* a-Al2O3 (7.2 OH/nm²), reaction [C2H3O2]* + Mo(C6H6)2 → [C2H3O2]Mo(C6H6)* + C6H6 at a full inhibitor layer of acetic acid (bound by AcOH + OH* → C2H3O2* + H2O; 5.4 per nm²), A = 1.11 nm² per cell: r²SCAN+rVV10 (remark: not checked against measurements; a structure isn't fully relaxed; one patch of a glass that a learned potential made; the reference layer relaxed to a lower form; the slab has a lower form) overall energy change of reaction from isolated reactants to isolated products 1.33 eV
* Ta(NH3)Br* decomposition to TaBr* and NH3* over the N-terminated (10-11) facet of epsilon-TaN: optB88-vdW//rev-vdW-DF2 (remark: this method puts whole depositions too far uphill) surface reaction energy ΔE, each adsorbate in its own cell -0.39 eV
* surface reaction CH3CHC(O)CCHCHC* + O* ⟶ CH3CC(O)CCHCHC* + OH* on the Ir(111) slab: RPBE//rev-vdW-DF2 (remark: not checked against measurements) surface reaction energy ΔE, each adsorbate in its own cell 0.15 eV
* slab of Si(111) whose top-layer atoms are each capped with one H, etch step (*Si)3Si• + ClF3(g) → (*Si)3SiF + ClF2(g) (the dangling bond taking F from ClF3), simulation cell of 1.15 nm²: HSE06-D3(BJ)//r²SCAN+rVV10 (remark: not checked against measurements; other bonds change too) relative energy of the separated products (separated reactants = 0) -3.63 eV, E(adsorbed products) − E(separated reactants) -3.27 eV
* surface reaction Mo(CO)6* + O* ⟶ Mo(CO)5* + CO2* on the Mo(110) slab: rev-vdW-DF2 (remark: this method puts whole depositions too far uphill) surface reaction energy ΔE, each adsorbate in its own cell 0.27 eV
* dissociation of adsorbed CH3CN into CH2CN* and H* on Si-terminated CoSi2(111): optB88-vdW//rev-vdW-DF2 (remark: not checked against measurements) surface reaction energy ΔE, each adsorbate in its own cell 0.60 eV
* a-SiCN:H (21 at.% H, Si46N32C26H28), reaction Si-H + HF → Si-F + H2 of one molecule with one Si-H bond, r(Si–H) = 1.49 Å, one bond selected for low E_TS, attacked Si CN = 1 (H) + 1 (N) + 2 (C), leaving H CN = 1 (Si): r²SCAN+rVV10 (remark: this method missed its lab check on reaction energies; the glass is a bond-switching model; other bonds change too; this glass's gap and easiest reactions may be those of defects) reaction energy (relative to the gas-phase molecule and pristine glass, by-product in the gas phase, negative if exothermic) -1.64 eV
* conversion of adsorbed Al(CH3)2Cl2 and adsorbed RuCl(CO)3 into adsorbed Ru(CH3)Cl(CO)3 and adsorbed Al(CH3)Cl2 on Al-terminated RuAl(100): RPBE//rev-vdW-DF2 (remark: this method puts whole depositions too far uphill) surface reaction energy ΔE, each adsorbate in its own cell 0.31 eV
* a-SiO2 (4.1 OH/nm²), reaction O-H* + AlMe3 → O-AlMe2* + CH4 (AlMe3 = trimethylaluminium), A = 1.45 nm² per cell: optB88-vdW//r²SCAN+rVV10 (remark: not checked against measurements; one patch of a glass that a learned potential made; the slab has a lower form) E(adsorbed products) − E(separated reactants) -2.78 eV, overall energy change of reaction from isolated reactants to isolated products -2.48 eV, by-product desorption energy 0.30 eV
* surface step CHOH(ads) → HCO(ads) + H(ads) on CsCl-structured RuSi(110) with mixed Ru/Si termination: r²SCAN+rVV10//rev-vdW-DF2 (remark: not checked against measurements) surface reaction energy ΔE, each adsorbate in its own cell -0.16 eV
* reaction chd* → cyclo[CH2CHCHCHCHCH]* + H* on Si-terminated hexagonal MoSi2(10-11), chd: 1,3-cyclohexadiene: optB88-vdW//rev-vdW-DF2 (remark: not checked against measurements) surface reaction energy ΔE, each adsorbate in its own cell 0.28 eV
* otherwise clean Si(001)-2×1, reaction SiH3* → SiH2* + H* (decomposition of an adsorbed fragment; the group's H moves to a surface Si atom that is three or more bonds from its site, and its Si atom bonds to a surface Ge atom that is bonded to its site) at the two atoms of one dimer (Si-SiH3 and Ge-H), 2.36 nm² cell: rev-vdW-DF2//r²SCAN+rVV10 (remark: not checked against measurements; a bare dimer is flat rather than buckled in some state) reaction energy ΔE 0.27 eV, reaction energy to the product at the most stable site found -0.76 eV
* dissociation of adsorbed COH into CO* and H* on Si-terminated Mo5Si3(110): optB88-vdW//rev-vdW-DF2 (remark: not checked against measurements) surface reaction energy ΔE, each adsorbate in its own cell -0.86 eV
* glassy Si3N4, reaction Si-N + H2S → Si-SH + H-N of one molecule with one Si-N bond, attack on Si bonded to 4 N, cleaving one typical 1.74 Å bond to N that links 3 Si, at 109° and 130° to that bond: PBE0-D3(BJ) on r²SCAN+rVV10 geometries (remark: the same calculation in r2SCAN+rVV10 missed its lab check on reaction energies; a learned potential made the glass; other bonds change too; the attacked bond doesn't fully break) ΔE_rxn (vs. free molecule + empty glass, negative = favourable) 2.13 eV
* amorphous WO3 with 4.1 OH/nm² (model of the native oxide on W), reaction Ru(tmm)(CO)3 → Ru(tmm)(CO)2* + CO (Ru(tmm)(CO)3 = tricarbonyl(trimethylenemethane)ruthenium) at a full inhibitor layer of butylphosphonic acid (bound by BuPO3H2 + OH* → PC4H10O3* + H2O; 1.4 per nm²), A = 1.46 nm² per cell: HSE06-D3(BJ)//r²SCAN+rVV10 (remark: not checked against measurements; one patch of a glass that a learned potential made) E(adsorbed products) − E(separated reactants) 0.74 eV, overall energy change of reaction from isolated reactants to isolated products 0.93 eV
* clean W(110), reaction HfI4 → HfI3* + I*, A = 1.13 nm² per cell: r²SCAN+rVV10 (remark: not checked against measurements; other bonds change too) E(adsorbed products) − E(separated reactants) -5.50 eV